Simulation summary

Calculations on Ta6CrRu (I4/mmm, No. 139) with r2SCAN yield a volume of 16.6 Å3/atom.
With HSE06, we obtain for the point defect Sb(V) in Y2VO5 (C2/c, No. 15) (1 in 4) (remark: doubtful) a computed widest gap in the density of states around EF of 2.405 eV.
Calculations on the neutral point defect V(Pt) in MoPtNi4 (F-43m, No. 216) (24-atom cell, from the pure elements) with r2SCAN yield a formation enthalpy of 2.98 eV.
Calculations on the AcCN2F (010) surface (P2_1/m, No. 11) (12.3 Å film) with HSE06 yield a surface formation energy of 0.65 J/m2.
With SOGGA, we obtain for the point defect Ti(Sc) (next to 2 As, 3 Sb and 1 Te) in Sc4Sb2AsTe (P2/m, No. 10) (1 in 16) a density of electronic states g(E) within roughly 0.4 eV on either side of the Fermi level of 0.405 states/eV per atom, a spin polarization around the Fermi energy of 6.87 %, a net magnetic moment of the simulation cell (spin only) of 0.809 μ_B and a maximum local spin moment of 0.568 μ_B.
Calculations on CsTl2NbTe4 (I-42m, No. 121) with SevenNet-l3i5 (machine-learned potential) yield a heat of formation of -0.52 eV/atom.
With HSE06, we obtain for AuCu3In (C2/c, No. 15) a density of electronic states g(E) within roughly 0.4 eV on either side of the Fermi level of 0.220 states/eV per atom.
With r2SCAN, we obtain for the point defect Cu(Ni) in Y3Pt2Ni (P4/mmm, No. 123) (25% Cu) (remark: doubtful: the k-mesh, or the interpolation on it, may be too coarse) a density of electronic states g(E) within roughly 0.4 eV on either side of the Fermi level of 0.593 states/eV per atom.